Computed values

DFT (r2SCAN) run on monoclinic Sc5Te (space group Cm, #8) finished: net magnetic moment μ = 0.0 μB per atom
r2SCAN+U run on Y2NpO6 (space group Immm) finished: net magnetic moment μ = 0.0 μB per atom
r2SCAN+U run on monoclinic Sr3CaCuCo3O12 (space group Pm, #6) finished: net magnetic moment μ = 0.4 μB per atom
DFT (r2SCAN) run on tetragonal Ti2CoIr2CuAl2 (space group P-4m2, #115) finished: net magnetic moment μ = 0.0 μB per atom
DFT (r2SCAN) run on monoclinic Ca2TiIrO6 (space group P2_1/c, #14) finished: net magnetic moment μ = 0.1 μB per atom
DFT (r2SCAN) run on orthorhombic NiCu (space group Cmmm, #65) finished: net magnetic moment μ = 0.0 μB per atom
r2SCAN+U run on CaMoO3 (space group C2/c) finished: net magnetic moment μ = 0.0 μB per atom
DFT (r2SCAN) run on orthorhombic Y6NiIr (space group Pmc2_1, #26) finished: net magnetic moment μ = 0.1 μB per atom
r2SCAN+U run on Cs3Li2PuBr8 (space group P-3m1) finished: net magnetic moment μ = 0.4 μB per atom
DFT (r2SCAN) run on MgZr4Au5 (space group P4/mmm) finished: net magnetic moment μ = 0.0 μB per atom
DFT (r2SCAN) run on trigonal NaMoTeO6 (space group P-31c, #163) finished: net magnetic moment μ = 0.0 μB per atom
DFT (r2SCAN) run on Sc2TiInN (space group P4/mmm) finished: net magnetic moment μ = 0.0 μB per atom